- CsCuO (Pnma): DFT-HSE06 HSE06 BTE lattice thermal conductivity κ_L in the best-conducting direction at 300 K 1.75 W/m·K
- Pt2SiS6 (P-31m), temperature: 300: HSE06+D3 HSE06 BTE lattice thermal conductivity κ_L in the best-conducting direction at 300 K 69.39 W/m·K, directionally averaged lattice thermal conductivity κ_L of the isotopically pure crystal at 300 K from the HSE06 phonon BTE 49.46 W/m·K, 4-phonon scattering normalised by total scattering for heat-transporting modes at 300 K (phonon Boltzmann equation, HSE06 hybrid DFT) 3.0 %, cutoff MFP giving half of the total lattice thermal conductivity at 300 K by the BTE with the HSE06 hybrid functional 160.8 nm, a-axis lattice thermal conductivity at 300 K (BTE, HSE06) 69.39 W/m·K, bb component of the lattice thermal conductivity tensor at 300 K (BTE with HSE06 force constants) 69.39 W/m·K
- Ag2CuAsS4 (I-42m), temperature: 300: DFT-HSE06 HSE06 BTE lattice thermal conductivity κ_L in the best-conducting direction at 300 K 0.81 W/m·K, directionally averaged lattice thermal conductivity κ_L of the isotopically pure crystal at 300 K from the HSE06 phonon BTE 0.77 W/m·K, 4-phonon scattering normalised by total scattering for heat-transporting modes at 300 K (phonon Boltzmann equation, HSE06 hybrid DFT) 27.0 %, cutoff MFP giving half of the total lattice thermal conductivity at 300 K by the BTE with the HSE06 hybrid functional 16.5 nm, a-axis lattice thermal conductivity at 300 K (BTE, HSE06) 0.81 W/m·K, bb component of the lattice thermal conductivity tensor at 300 K (BTE with HSE06 force constants) 0.81 W/m·K
- Mg4CuAg3Sb4 (Cc), temperature: 300: DFT-HSE06 (remark: k-mesh untested) HSE06 BTE lattice thermal conductivity κ_L in the best-conducting direction at 300 K 0.69 W/m·K, directionally averaged lattice thermal conductivity κ_L of the isotopically pure crystal at 300 K from the HSE06 phonon BTE 0.68 W/m·K, a-axis lattice thermal conductivity at 300 K (BTE, HSE06) 0.68 W/m·K, bb component of the lattice thermal conductivity tensor at 300 K (BTE with HSE06 force constants) 0.69 W/m·K, BTE-predicted c-direction phonon thermal conductivity κ_ph at 300 K in HSE06 0.67 W/m·K
- indium tellurate (P42/mnm), temperature: 300: DFT-HSE06 HSE06 BTE lattice thermal conductivity κ_L in the best-conducting direction at 300 K 22.38 W/m·K, directionally averaged lattice thermal conductivity κ_L of the isotopically pure crystal at 300 K from the HSE06 phonon BTE 21.11 W/m·K, 4-phonon scattering normalised by total scattering for heat-transporting modes at 300 K (phonon Boltzmann equation, HSE06 hybrid DFT) 4.5 %, cutoff MFP giving half of the total lattice thermal conductivity at 300 K by the BTE with the HSE06 hybrid functional 82.9 nm, a-axis lattice thermal conductivity at 300 K (BTE, HSE06) 20.16 W/m·K, bb component of the lattice thermal conductivity tensor at 300 K (BTE with HSE06 force constants) 20.16 W/m·K
- Ge5P6 (C2/m), temperature: 300: DFT-HSE06 HSE06 BTE lattice thermal conductivity κ_L in the best-conducting direction at 300 K 49.67 W/m·K, directionally averaged lattice thermal conductivity κ_L of the isotopically pure crystal at 300 K from the HSE06 phonon BTE 23.98 W/m·K, 4-phonon scattering normalised by total scattering for heat-transporting modes at 300 K (phonon Boltzmann equation, HSE06 hybrid DFT) 8.6 %, cutoff MFP giving half of the total lattice thermal conductivity at 300 K by the BTE with the HSE06 hybrid functional 129.1 nm, a-axis lattice thermal conductivity at 300 K (BTE, HSE06) 6.68 W/m·K, bb component of the lattice thermal conductivity tensor at 300 K (BTE with HSE06 force constants) 49.67 W/m·K
- zircon-type ScPO4 (I41/amd), temperature: 300: DFT-HSE06 HSE06 BTE lattice thermal conductivity κ_L in the best-conducting direction at 300 K 19.76 W/m·K, directionally averaged lattice thermal conductivity κ_L of the isotopically pure crystal at 300 K from the HSE06 phonon BTE 15.21 W/m·K, 4-phonon scattering normalised by total scattering for heat-transporting modes at 300 K (phonon Boltzmann equation, HSE06 hybrid DFT) 6.8 %, cutoff MFP giving half of the total lattice thermal conductivity at 300 K by the BTE with the HSE06 hybrid functional 23.6 nm, a-axis lattice thermal conductivity at 300 K (BTE, HSE06) 12.88 W/m·K, bb component of the lattice thermal conductivity tensor at 300 K (BTE with HSE06 force constants) 12.88 W/m·K
- Re2SeS3 (P-1), temperature: 300: HSE06+D3 HSE06 BTE lattice thermal conductivity κ_L in the best-conducting direction at 300 K 63.51 W/m·K, directionally averaged lattice thermal conductivity κ_L of the isotopically pure crystal at 300 K from the HSE06 phonon BTE 39.24 W/m·K, 4-phonon scattering normalised by total scattering for heat-transporting modes at 300 K (phonon Boltzmann equation, HSE06 hybrid DFT) 1.4 %, cutoff MFP giving half of the total lattice thermal conductivity at 300 K by the BTE with the HSE06 hybrid functional 192.5 nm, a-axis lattice thermal conductivity at 300 K (BTE, HSE06) 62.51 W/m·K, bb component of the lattice thermal conductivity tensor at 300 K (BTE with HSE06 force constants) 49.63 W/m·K
- 2H-LiNbSe2 (P63/mmc), temperature: 300: DFT-HSE06 HSE06 BTE lattice thermal conductivity κ_L in the best-conducting direction at 300 K 12.71 W/m·K, directionally averaged lattice thermal conductivity κ_L of the isotopically pure crystal at 300 K from the HSE06 phonon BTE 9.84 W/m·K, 4-phonon scattering normalised by total scattering for heat-transporting modes at 300 K (phonon Boltzmann equation, HSE06 hybrid DFT) 7.9 %, cutoff MFP giving half of the total lattice thermal conductivity at 300 K by the BTE with the HSE06 hybrid functional 27.4 nm, a-axis lattice thermal conductivity at 300 K (BTE, HSE06) 12.71 W/m·K, bb component of the lattice thermal conductivity tensor at 300 K (BTE with HSE06 force constants) 12.71 W/m·K
- BeAl10O16 (R3m), temperature: 300, grain: 20: DFT-HSE06 HSE06 BTE lattice thermal conductivity κ_L in the best-conducting direction at 300 K 16.98 W/m·K, directionally averaged lattice thermal conductivity κ_L of the isotopically pure crystal at 300 K from the HSE06 phonon BTE 16.51 W/m·K, 4-phonon scattering normalised by total scattering for heat-transporting modes at 300 K (phonon Boltzmann equation, HSE06 hybrid DFT) 3.2 %, cutoff MFP giving half of the total lattice thermal conductivity at 300 K by the BTE with the HSE06 hybrid functional 38.1 nm, a-axis lattice thermal conductivity at 300 K (BTE, HSE06) 16.26 W/m·K, bb component of the lattice thermal conductivity tensor at 300 K (BTE with HSE06 force constants) 16.26 W/m·K
- nickel(II) chlorate (P21), temperature: 300: DFT-HSE06 (remark: without scattering by spins) HSE06 BTE lattice thermal conductivity κ_L in the best-conducting direction at 300 K 1.19 W/m·K, directionally averaged lattice thermal conductivity κ_L of the isotopically pure crystal at 300 K from the HSE06 phonon BTE 0.94 W/m·K, a-axis lattice thermal conductivity at 300 K (BTE, HSE06) 1.11 W/m·K, bb component of the lattice thermal conductivity tensor at 300 K (BTE with HSE06 force constants) 0.57 W/m·K, BTE-predicted c-direction phonon thermal conductivity κ_ph at 300 K in HSE06 1.14 W/m·K
- calcite-type aluminium orthoborate, temperature: 300, grain: 20: DFT-HSE06 HSE06 BTE lattice thermal conductivity κ_L in the best-conducting direction at 300 K 42.93 W/m·K, directionally averaged lattice thermal conductivity κ_L of the isotopically pure crystal at 300 K from the HSE06 phonon BTE 42.72 W/m·K, 4-phonon scattering normalised by total scattering for heat-transporting modes at 300 K (phonon Boltzmann equation, HSE06 hybrid DFT) 3.4 %, cutoff MFP giving half of the total lattice thermal conductivity at 300 K by the BTE with the HSE06 hybrid functional 35.3 nm, a-axis lattice thermal conductivity at 300 K (BTE, HSE06) 42.93 W/m·K, bb component of the lattice thermal conductivity tensor at 300 K (BTE with HSE06 force constants) 42.93 W/m·K
- Ca2V2O7 (P-1), temperature: 300: DFT-HSE06 HSE06 BTE lattice thermal conductivity κ_L in the best-conducting direction at 300 K 1.31 W/m·K, directionally averaged lattice thermal conductivity κ_L of the isotopically pure crystal at 300 K from the HSE06 phonon BTE 1.15 W/m·K, 4-phonon scattering normalised by total scattering for heat-transporting modes at 300 K (phonon Boltzmann equation, HSE06 hybrid DFT) 23.5 %, cutoff MFP giving half of the total lattice thermal conductivity at 300 K by the BTE with the HSE06 hybrid functional 5.3 nm, a-axis lattice thermal conductivity at 300 K (BTE, HSE06) 1.06 W/m·K, bb component of the lattice thermal conductivity tensor at 300 K (BTE with HSE06 force constants) 1.08 W/m·K
- wurtzite aluminium antimonide (P63mc), temperature: 300: DFT-HSE06 HSE06 BTE lattice thermal conductivity κ_L in the best-conducting direction at 300 K 49.67 W/m·K, directionally averaged lattice thermal conductivity κ_L of the isotopically pure crystal at 300 K from the HSE06 phonon BTE 50.99 W/m·K, 4-phonon scattering normalised by total scattering for heat-transporting modes at 300 K (phonon Boltzmann equation, HSE06 hybrid DFT) 22.8 %, cutoff MFP giving half of the total lattice thermal conductivity at 300 K by the BTE with the HSE06 hybrid functional 288.2 nm, a-axis lattice thermal conductivity at 300 K (BTE, HSE06) 49.67 W/m·K, bb component of the lattice thermal conductivity tensor at 300 K (BTE with HSE06 force constants) 49.67 W/m·K [experimental value: AlSb (F-43m): thermal conductivity = 60 W/(m K) (298 K, undoped)]
- beryllium silicon nitride (Pmc21), temperature: 300: DFT-HSE06 HSE06 BTE lattice thermal conductivity κ_L in the best-conducting direction at 300 K 292.79 W/m·K, directionally averaged lattice thermal conductivity κ_L of the isotopically pure crystal at 300 K from the HSE06 phonon BTE 220.88 W/m·K, 4-phonon scattering normalised by total scattering for heat-transporting modes at 300 K (phonon Boltzmann equation, HSE06 hybrid DFT) 2.0 %, cutoff MFP giving half of the total lattice thermal conductivity at 300 K by the BTE with the HSE06 hybrid functional 184.1 nm, a-axis lattice thermal conductivity at 300 K (BTE, HSE06) 292.79 W/m·K, bb component of the lattice thermal conductivity tensor at 300 K (BTE with HSE06 force constants) 152.51 W/m·K
- ZnBe7O8 (P-4m2), temperature: 300: DFT-HSE06 HSE06 BTE lattice thermal conductivity κ_L in the best-conducting direction at 300 K 118.75 W/m·K, directionally averaged lattice thermal conductivity κ_L of the isotopically pure crystal at 300 K from the HSE06 phonon BTE 90.05 W/m·K, 4-phonon scattering normalised by total scattering for heat-transporting modes at 300 K (phonon Boltzmann equation, HSE06 hybrid DFT) 3.8 %, cutoff MFP giving half of the total lattice thermal conductivity at 300 K by the BTE with the HSE06 hybrid functional 53.8 nm, a-axis lattice thermal conductivity at 300 K (BTE, HSE06) 118.75 W/m·K, bb component of the lattice thermal conductivity tensor at 300 K (BTE with HSE06 force constants) 118.75 W/m·K
- calcite-type gallium orthoborate (R-3c), temperature: 300: DFT-HSE06 HSE06 BTE lattice thermal conductivity κ_L in the best-conducting direction at 300 K 15.86 W/m·K, directionally averaged lattice thermal conductivity κ_L of the isotopically pure crystal at 300 K from the HSE06 phonon BTE 15.94 W/m·K, 4-phonon scattering normalised by total scattering for heat-transporting modes at 300 K (phonon Boltzmann equation, HSE06 hybrid DFT) 2.9 %, cutoff MFP giving half of the total lattice thermal conductivity at 300 K by the BTE with the HSE06 hybrid functional 34.8 nm, a-axis lattice thermal conductivity at 300 K (BTE, HSE06) 15.54 W/m·K, bb component of the lattice thermal conductivity tensor at 300 K (BTE with HSE06 force constants) 15.54 W/m·K
- LiBaGa3N4 (P2/m), temperature: 300: DFT-HSE06 HSE06 BTE lattice thermal conductivity κ_L in the best-conducting direction at 300 K 10.76 W/m·K, directionally averaged lattice thermal conductivity κ_L of the isotopically pure crystal at 300 K from the HSE06 phonon BTE 5.89 W/m·K, 4-phonon scattering normalised by total scattering for heat-transporting modes at 300 K (phonon Boltzmann equation, HSE06 hybrid DFT) 9.0 %, cutoff MFP giving half of the total lattice thermal conductivity at 300 K by the BTE with the HSE06 hybrid functional 16.8 nm, a-axis lattice thermal conductivity at 300 K (BTE, HSE06) 4.02 W/m·K, bb component of the lattice thermal conductivity tensor at 300 K (BTE with HSE06 force constants) 10.76 W/m·K
- Be6SiO8 (P-42m), temperature: 300: DFT-HSE06 HSE06 BTE lattice thermal conductivity κ_L in the best-conducting direction at 300 K 108.79 W/m·K, directionally averaged lattice thermal conductivity κ_L of the isotopically pure crystal at 300 K from the HSE06 phonon BTE 105.52 W/m·K, 4-phonon scattering normalised by total scattering for heat-transporting modes at 300 K (phonon Boltzmann equation, HSE06 hybrid DFT) 1.9 %, cutoff MFP giving half of the total lattice thermal conductivity at 300 K by the BTE with the HSE06 hybrid functional 102.2 nm, a-axis lattice thermal conductivity at 300 K (BTE, HSE06) 101.59 W/m·K, bb component of the lattice thermal conductivity tensor at 300 K (BTE with HSE06 force constants) 101.59 W/m·K
- HfMo3O8 (P3m1), temperature: 300: DFT-HSE06 HSE06 BTE lattice thermal conductivity κ_L in the best-conducting direction at 300 K 15.77 W/m·K, directionally averaged lattice thermal conductivity κ_L of the isotopically pure crystal at 300 K from the HSE06 phonon BTE 14.62 W/m·K, 4-phonon scattering normalised by total scattering for heat-transporting modes at 300 K (phonon Boltzmann equation, HSE06 hybrid DFT) 2.8 %, cutoff MFP giving half of the total lattice thermal conductivity at 300 K by the BTE with the HSE06 hybrid functional 65.5 nm, a-axis lattice thermal conductivity at 300 K (BTE, HSE06) 15.77 W/m·K, bb component of the lattice thermal conductivity tensor at 300 K (BTE with HSE06 force constants) 15.77 W/m·K
- La2ZnO4 (Pnma): DFT-HSE06 HSE06 BTE lattice thermal conductivity κ_L in the best-conducting direction at 300 K 4.35 W/m·K
- Al4GeSiAs4 (R3m), temperature: 300: DFT-HSE06 HSE06 BTE lattice thermal conductivity κ_L in the best-conducting direction at 300 K 82.36 W/m·K, directionally averaged lattice thermal conductivity κ_L of the isotopically pure crystal at 300 K from the HSE06 phonon BTE 79.26 W/m·K, 4-phonon scattering normalised by total scattering for heat-transporting modes at 300 K (phonon Boltzmann equation, HSE06 hybrid DFT) 16.5 %, cutoff MFP giving half of the total lattice thermal conductivity at 300 K by the BTE with the HSE06 hybrid functional 362.5 nm, a-axis lattice thermal conductivity at 300 K (BTE, HSE06) 82.36 W/m·K, bb component of the lattice thermal conductivity tensor at 300 K (BTE with HSE06 force constants) 82.36 W/m·K
- Be3PdTe4 (P42/mmc), temperature: 300: DFT-HSE06 HSE06 BTE lattice thermal conductivity κ_L in the best-conducting direction at 300 K 32.15 W/m·K, directionally averaged lattice thermal conductivity κ_L of the isotopically pure crystal at 300 K from the HSE06 phonon BTE 29.93 W/m·K, 4-phonon scattering normalised by total scattering for heat-transporting modes at 300 K (phonon Boltzmann equation, HSE06 hybrid DFT) 7.5 %, cutoff MFP giving half of the total lattice thermal conductivity at 300 K by the BTE with the HSE06 hybrid functional 90.7 nm, a-axis lattice thermal conductivity at 300 K (BTE, HSE06) 32.15 W/m·K, bb component of the lattice thermal conductivity tensor at 300 K (BTE with HSE06 force constants) 32.15 W/m·K
- c-boron nitride, temperature: 300: DFT-HSE06 HSE06 BTE lattice thermal conductivity κ_L in the best-conducting direction at 300 K 971.23 W/m·K, directionally averaged lattice thermal conductivity κ_L of the isotopically pure crystal at 300 K from the HSE06 phonon BTE 2141.72 W/m·K, 4-phonon scattering normalised by total scattering for heat-transporting modes at 300 K (phonon Boltzmann equation, HSE06 hybrid DFT) 0.5 %, cutoff MFP giving half of the total lattice thermal conductivity at 300 K by the BTE with the HSE06 hybrid functional 383.4 nm, a-axis lattice thermal conductivity at 300 K (BTE, HSE06) 971.23 W/m·K, bb component of the lattice thermal conductivity tensor at 300 K (BTE with HSE06 force constants) 971.23 W/m·K [experimental value: thermal conductivity = 6 W/(cm K) (cubic, 300 K)]
- TlCu3O2 (I4/mmm): DFT-HSE06 HSE06 BTE lattice thermal conductivity κ_L in the best-conducting direction at 300 K 0.58 W/m·K
- Rb3ScTe3 (C2/m), temperature: 300: DFT-HSE06 HSE06 BTE lattice thermal conductivity κ_L in the best-conducting direction at 300 K 0.39 W/m·K, directionally averaged lattice thermal conductivity κ_L of the isotopically pure crystal at 300 K from the HSE06 phonon BTE 0.31 W/m·K, 4-phonon scattering normalised by total scattering for heat-transporting modes at 300 K (phonon Boltzmann equation, HSE06 hybrid DFT) 20.1 %, cutoff MFP giving half of the total lattice thermal conductivity at 300 K by the BTE with the HSE06 hybrid functional 11.9 nm, a-axis lattice thermal conductivity at 300 K (BTE, HSE06) 0.38 W/m·K, bb component of the lattice thermal conductivity tensor at 300 K (BTE with HSE06 force constants) 0.27 W/m·K
- BeGeN2 (I-42d), temperature: 300: DFT-HSE06 HSE06 BTE lattice thermal conductivity κ_L in the best-conducting direction at 300 K 91.70 W/m·K, directionally averaged lattice thermal conductivity κ_L of the isotopically pure crystal at 300 K from the HSE06 phonon BTE 99.79 W/m·K, 4-phonon scattering normalised by total scattering for heat-transporting modes at 300 K (phonon Boltzmann equation, HSE06 hybrid DFT) 1.2 %, cutoff MFP giving half of the total lattice thermal conductivity at 300 K by the BTE with the HSE06 hybrid functional 263.4 nm, a-axis lattice thermal conductivity at 300 K (BTE, HSE06) 77.31 W/m·K, bb component of the lattice thermal conductivity tensor at 300 K (BTE with HSE06 force constants) 77.31 W/m·K
- rutile hafnium(IV) oxide, temperature: 300: DFT-HSE06 HSE06 BTE lattice thermal conductivity κ_L in the best-conducting direction at 300 K 36.42 W/m·K, directionally averaged lattice thermal conductivity κ_L of the isotopically pure crystal at 300 K from the HSE06 phonon BTE 27.95 W/m·K, 4-phonon scattering normalised by total scattering for heat-transporting modes at 300 K (phonon Boltzmann equation, HSE06 hybrid DFT) 4.9 %, cutoff MFP giving half of the total lattice thermal conductivity at 300 K by the BTE with the HSE06 hybrid functional 59.8 nm, a-axis lattice thermal conductivity at 300 K (BTE, HSE06) 23.47 W/m·K, bb component of the lattice thermal conductivity tensor at 300 K (BTE with HSE06 force constants) 23.47 W/m·K [experimental value: HfO2 (phase not stated): thermal conductivity = 1.7 W/(m K) (typical insulator ceramic)]
- tungsten sulfide selenide (P-6m2), temperature: 300: HSE06+D3 HSE06 BTE lattice thermal conductivity κ_L in the best-conducting direction at 300 K 115.47 W/m·K, directionally averaged lattice thermal conductivity κ_L of the isotopically pure crystal at 300 K from the HSE06 phonon BTE 94.76 W/m·K, 4-phonon scattering normalised by total scattering for heat-transporting modes at 300 K (phonon Boltzmann equation, HSE06 hybrid DFT) 2.9 %, cutoff MFP giving half of the total lattice thermal conductivity at 300 K by the BTE with the HSE06 hybrid functional 275.2 nm, a-axis lattice thermal conductivity at 300 K (BTE, HSE06) 115.47 W/m·K, bb component of the lattice thermal conductivity tensor at 300 K (BTE with HSE06 force constants) 115.47 W/m·K
- Al4Zr3O12 (P4/nbm), temperature: 300: DFT-HSE06 HSE06 BTE lattice thermal conductivity κ_L in the best-conducting direction at 300 K 7.17 W/m·K, directionally averaged lattice thermal conductivity κ_L of the isotopically pure crystal at 300 K from the HSE06 phonon BTE 7.21 W/m·K, 4-phonon scattering normalised by total scattering for heat-transporting modes at 300 K (phonon Boltzmann equation, HSE06 hybrid DFT) 4.0 %, cutoff MFP giving half of the total lattice thermal conductivity at 300 K by the BTE with the HSE06 hybrid functional 69.3 nm, a-axis lattice thermal conductivity at 300 K (BTE, HSE06) 7.17 W/m·K, bb component of the lattice thermal conductivity tensor at 300 K (BTE with HSE06 force constants) 7.17 W/m·K
- CaSc2O4 (Pnma): DFT-HSE06 HSE06 BTE lattice thermal conductivity κ_L in the best-conducting direction at 300 K 11.02 W/m·K
- CaSiTeO6 (P-6c2): DFT-HSE06 HSE06 BTE lattice thermal conductivity κ_L in the best-conducting direction at 300 K 21.89 W/m·K